Calculated properties

## α-cristobalite SiO2(101) surface with 4.9 NH2 groups per nm², etch step (*O)SiF3 + HCl(g) → *OH + SiClF3(g) (HCl breaking the last Si-O back bond; once the site has reacted with 2 HF), simulation cell of 1.63 nm²
HSE06-D3(BJ)//r²SCAN+rVV10 results
remark: r2SCAN+rVV10 missed its lab check on barriers; a higher saddle may lie on the way; a proton is already shared or passed in the adsorbed state; the surface is metastable, as it has a lower form
activation energy from the adsorbed state: 1.85 eV

## Ir thermal ALD on Ir(111) with IrCl3 as the precursor and CH3OH as the co-reactant, doses: 10 Pa for 2 s then 100 Pa for 10 s, with 5 s purges
a mean-field microkinetic model on rev-vdW-DF2 (worse than guessing on published processes) results
remark: this model missed its lab check; by-products leave only because the model's crowding weakens their binding; unlimited, CVD-like growth from an endless supply of gas, with solid C favoured; growth may be false, as a reactant would probably just condense
net per-cycle Ir growth at 300 °C: 16 atoms/nm²